SOGGA11 predicts that Au8Zn2Al (C2/m) has a calculated band-gap energy of 0.00 eV.

HSE06 gives Sc2Nb2Fe2SiGe3 (Cm) (+1.5% biaxial strain in the (100) plane) a calculated band-gap energy of 0.00 eV.

PBEsol gives GaSb3S3Te3 (Pm) (-1.5% uniaxial strain along [010]) a calculated band-gap energy of 0.00 eV.

B3LYP predicts that Mg2AsP7 (P1) (-2% uniaxial strain along [001]) has a calculated band-gap energy of 1.59 eV.

PBEsol gives PbCd3SeTe3 (Pmm2) (+1% biaxial strain in the (001) plane, other dimensions held) a calculated band-gap energy of 0.98 eV.

HSE06 predicts that Na2Se (P63/mmc) has a calculated band-gap energy of 2.05 eV.

vdW-DF3-opt2 gives C15Bi2O15W3 (P-1) (at 2 GPa) (remark: doubtful: the cell isn't fully relaxed) a calculated band-gap energy of 1.94 eV.

rSCAN gives Fe2NiAl3 (P4/mmm) a calculated band-gap energy of 0.00 eV.

OFR2 predicts that NbRu5CoAl5 (I-4m2) has a calculated band-gap energy of 0.00 eV.

revPBE0 gives BeCd3Zn6S10 (Pm) a calculated band-gap energy of 3.52 eV.

evGW0@r2SCAN predicts that CO2 (P42/mnm) (started as P41212) has a calculated band-gap energy of 10.91 eV.

r2SCAN gives GeSi8C (R3m) (-4.5% uniaxial strain along [11-20], other dimensions held) a calculated band-gap energy of 0.00 eV.

AM05 predicts that SrPd4O8 (R-3m) has a calculated band-gap energy of 0.00 eV.

PBEsol gives Cd8Cu (C2/m) a calculated band-gap energy of 0.00 eV.

HSE06 gives Mg3HgZn4S8 (P3m1) a calculated band-gap energy of 2.22 eV.

HSEsol gives SiCl3 (R-3) a calculated band-gap energy of 6.30 eV.